formula & case & theory & remark & result \\
\hline
potassium in place of an tantalum atom in amorphous TaC & averaged over sites & r²SCAN & not checked against measurements; a learned potential made the glass; some hops differ from the host atom's; sites were chosen for an easy hop of the host's atom & binding energy to a neighbouring Ta vacancy (positive if they attract) 1.58 eV \\
Au on Ta's site in amorphous Ta50Si20N30 & mean over sites & PBEsol on r2SCAN geometries & not checked against measurements; a learned potential made the glass; only 1 site gave a value; sites were chosen for an easy hop of the host's atom & binding energy to a neighbouring Ta vacancy (positive if they attract) 0.64 eV \\
Ge on Ta's site in amorphous Ni50Ta50 & mean over sites & r²SCAN & not checked against measurements; a learned potential made the glass; only 2 sites gave a value; sites were chosen for an easy hop of the host's atom & binding energy to a neighbouring Ta vacancy (positive if they attract) 0.01 eV; barrier to hop into a neighbouring Ta vacancy 0.47 eV \\
platinum in place of an tantalum atom in amorphous Ta$_{50}$Si$_{20}$N$_{30}$ & averaged over sites & r²SCAN & not checked against measurements; a learned potential made the glass; sites were chosen for an easy hop of the host's atom & binding energy to a neighbouring Ta vacancy (positive if they attract) 0.25 eV \\
gold in place of an tantalum atom in amorphous Ni$_{50}$Ta$_{50}$ & averaged over sites & RPBE on r2SCAN geometries & not checked against measurements; a learned potential made the glass; only 2 sites gave a value; sites were chosen for an easy hop of the host's atom & binding energy to a neighbouring Ta vacancy (positive if they attract) 0.10 eV; barrier to hop into a neighbouring Ta vacancy 0.30 eV \\
vanadium in place of an tantalum atom in amorphous Ta$_{39}$Al$_{14}$N$_{47}$ & averaged over sites & r²SCAN & not checked against measurements; a learned potential made the glass; sites were chosen for an easy hop of the host's atom & binding energy to a neighbouring Ta vacancy (positive if they attract) -0.34 eV; barrier to hop into a neighbouring Ta vacancy 0.76 eV; activation energy of the vacancy hop relative to Ta's own (barrier difference less binding) -0.37 eV \\
rhenium in place of an tantalum atom in amorphous Cu$_{50}$Ta$_{50}$ & averaged over sites & RPBE on r2SCAN geometries & not checked against measurements; a learned potential made the glass; only 1 site gave a value; sites were chosen for an easy hop of the host's atom & binding energy to a neighbouring Ta vacancy (positive if they attract) -0.53 eV; barrier to hop into a neighbouring Ta vacancy 1.48 eV \\
platinum in place of an tantalum atom in amorphous Ta$_4$N$_5$ & averaged over sites & r²SCAN & not checked against measurements; a learned potential made the glass; some hops differ from the host atom's; only 1 site gave a value; sites were chosen for an easy hop of the host's atom & binding energy to a neighbouring Ta vacancy (positive if they attract) 0.48 eV; activation energy of the vacancy hop relative to Ta's own (barrier difference less binding) 1.10 eV \\
vanadium in place of an tantalum atom in amorphous Ta$_2$N & averaged over sites & r²SCAN & not checked against measurements; a learned potential made the glass; sites were chosen for an easy hop of the host's atom & binding energy to a neighbouring Ta vacancy (positive if they attract) -0.04 eV; barrier to hop into a neighbouring Ta vacancy 0.53 eV; activation energy of the vacancy hop relative to Ta's own (barrier difference less binding) -0.10 eV \\
tin in place of an tantalum atom in amorphous Ta$_4$N & averaged over sites & RPBE on r2SCAN geometries & not checked against measurements; a learned potential made the glass; some hops don't start from their lowest state; some hops differ from the host atom's; only 2 sites gave a value; sites were chosen for an easy hop of the host's atom & binding energy to a neighbouring Ta vacancy (positive if they attract) 0.34 eV \\
gold in place of an tantalum atom in amorphous Ta$_{50}$N$_{32}$O$_{18}$ & averaged over sites & RPBE on r2SCAN geometries & not checked against measurements; a learned potential made the glass; only 1 site gave a value; sites were chosen for an easy hop of the host's atom & binding energy to a neighbouring Ta vacancy (positive if they attract) -0.63 eV \\
Pd on Ta's site in amorphous Ta50C25N25 & mean over sites & RPBE on r2SCAN geometries & not checked against measurements; a learned potential made the glass; some hops differ from the host atom's; only 2 sites gave a value; sites were chosen for an easy hop of the host's atom & binding energy to a neighbouring Ta vacancy (positive if they attract) -0.37 eV \\